Simulation summary

Crystal & Space group & Case & Functional & Remark & Result & experiment \\
\hline
NbMo$_3$ & Cmmm & ε_[010] = +1%, uniaxial & r2SCAN & - & mean density of states in a window of roughly ±0.2 eV centred on E$_F$ 0.472 states/eV per atom; average v$_F$ 7.467 10⁵ m/s; energy relative to the unstrained structure 1.226 meV/atom; uniaxial stress σ (positive in tension) 2.492 GPa & - \\
TaWS$_4$ & P$\bar{6}$m2 & - & revPBE & - & mean density of states in a window of roughly ±0.2 eV centred on E$_F$ 0.386 states/eV per atom & - \\
InAl$_2$ & I4/mmm & at 4 gigapascals & r2SCAN & doubtful & mean density of states in a window of roughly ±0.2 eV centred on E$_F$ 0.342 states/eV per atom & - \\
CsYMn$_2$O$_6$ & P$\bar{6}$m2 & - & PBE & - & mean density of states in a window of roughly ±0.2 eV centred on E$_F$ 0.128 states/eV per atom; spin polarization ratio near the Fermi energy 18.73 %; maximum local spin moment 2.666 Bohr magnetons & - \\
TaW$_7$ & Cmmm & - & r2SCAN+SOC & - & mean density of states in a window of roughly ±0.2 eV centred on E$_F$ 0.357 states/eV per atom & - \\
NbWS$_3$Se & P3m1 & - & LDA (VWN) & - & mean density of states in a window of roughly ±0.2 eV centred on E$_F$ 0.460 states/eV per atom & - \\
YSc & P$\bar{6}$m2 & biaxial ε$_∥$ = -2.4%, (0001) plane & SCAN & - & mean density of states in a window of roughly ±0.2 eV centred on E$_F$ 1.958 states/eV per atom; average v$_F$ 2.311 10⁵ m/s; energy relative to the unstrained structure 12.17 meV/atom; average in-plane stress (tensile positive) -2.827 GPa & - \\
PdTe2 & P-3m1 & +2.4% biaxial strain in the (0001) plane & r2SCAN & - & mean density of states in a window of roughly ±0.2 eV centred on E$_F$ 0.463 states/eV per atom; average v$_F$ 6.415 10⁵ m/s; energy relative to the unstrained structure 10.77 meV/atom; average in-plane stress (tensile positive) 2.837 GPa & - \\
Ag$_3$Mo & Fm$\bar{3}$m & - & PBE & not the ground state & mean density of states in a window of roughly ±0.2 eV centred on E$_F$ 1.237 states/eV per atom; average v$_F$ 1.574 10⁵ m/s; spin polarization ratio near the Fermi energy 60.40 %; stiffness matrix element C11 115.9 GPa; stiffness matrix element C12 125.7 GPa; stiffness matrix element C44 81.10 GPa & - \\
MnPd & R$\bar{3}$m & - & r2SCAN & not the ground state & mean density of states in a window of roughly ±0.2 eV centred on E$_F$ 0.620 states/eV per atom; average v$_F$ 5.696 10⁵ m/s; spin polarization ratio near the Fermi energy -54.12 %; maximum local spin moment 4.048 Bohr magnetons & MnPd (CuAuI type, P4/mmm): ordered moment = 4.4 μB (for Mn, 298 K, neutron diffraction) \\
VAlO$_3$ & R$\bar{3}$ & biaxial ε$_∥$ = -3%, (0001) plane & LAK & - & mean density of states in a window of roughly ±0.2 eV centred on E$_F$ 0.211 states/eV per atom; spin polarization ratio near the Fermi energy 100 %; maximum local spin moment 1.836 Bohr magnetons & - \\
Mn$_3$Co$_3$Pt$_2$ & P4mm & biaxial ε$_∥$ = +1%, (001) plane & rVV10 & not the ground state & mean density of states in a window of roughly ±0.2 eV centred on E$_F$ 1.141 states/eV per atom; spin polarization ratio near the Fermi energy -32.61 %; maximum local spin moment 3.399 Bohr magnetons & - \\
PbSnP$_2$ & P$\bar{6}$m2 & - & LDA & doubtful & mean density of states in a window of roughly ±0.2 eV centred on E$_F$ 0.211 states/eV per atom & - \\
ZrTiN2 & P4/mmm & -0.5% biaxial strain in the (110) plane & PBEsol & - & mean density of states in a window of roughly ±0.2 eV centred on E$_F$ 0.398 states/eV per atom; average v$_F$ 7.597 10⁵ m/s; energy relative to the unstrained structure 1.222 meV/atom; average in-plane stress (tensile positive) -3.502 GPa & - \\
TaWN$_2$ & Imm2 & shear strain of +2.25% between the [100] and [001] directions & PBEsol & - & mean density of states in a window of roughly ±0.2 eV centred on E$_F$ 0.352 states/eV per atom; average v$_F$ 5.412 10⁵ m/s & - \\
SbNbAs2Cl2 & P3m1, no. 156 & - & LDA & - & mean density of states in a window of roughly ±0.2 eV centred on E$_F$ 0.692 states/eV per atom & - \\
HfNbCN & R3m & - & LDA & - & mean density of states in a window of roughly ±0.2 eV centred on E$_F$ 0.320 states/eV per atom; average v$_F$ 6.976 10⁵ m/s & - \\
Sc$_2$GaP$_3$ & P$\bar{6}$m2 & - & PBE & - & mean density of states in a window of roughly ±0.2 eV centred on E$_F$ 0.234 states/eV per atom & - \\
Fe$_2$CoNi & P4/mmm & - & rSCAN & - & mean density of states in a window of roughly ±0.2 eV centred on E$_F$ 0.990 states/eV per atom; spin polarization ratio near the Fermi energy -72.51 %; maximum local spin moment 3.040 Bohr magnetons & - \\
MnWF$_6$ & R$\bar{3}$ & biaxial ε$_∥$ = +0.8%, (0001) plane & PW91 & - & mean density of states in a window of roughly ±0.2 eV centred on E$_F$ 0.838 states/eV per atom; spin polarization ratio near the Fermi energy -100 %; maximum local spin moment 4.564 Bohr magnetons & - \\
FePtPd$_2$ & Fm$\bar{3}$m & at 6 gigapascals & PBEsol & - & mean density of states in a window of roughly ±0.2 eV centred on E$_F$ 0.832 states/eV per atom; average v$_F$ 3.020 10⁵ m/s; spin polarization ratio near the Fermi energy -18.61 %; maximum local spin moment 3.173 Bohr magnetons & - \\
GeSi$_3$C$_3$Sn & P3m1 & ε_[1$\bar{1}$00] = +0.5%, uniaxial & revPBE+D3(BJ) & - & mean density of states in a window of roughly ±0.2 eV centred on E$_F$ 0.164 states/eV per atom & - \\
CuTe & - & sheet & LDA & doubtful & mean density of states in a window of roughly ±0.2 eV centred on E$_F$ 0.301 states/eV per atom & - \\
TlTiOSe & Pmm2 & - & PW91+U & - & mean density of states in a window of roughly ±0.2 eV centred on E$_F$ 0.378 states/eV per atom; average v$_F$ 3.840 10⁵ m/s; spin polarization ratio near the Fermi energy 45.96 %; maximum local spin moment 0.364 Bohr magnetons & - \\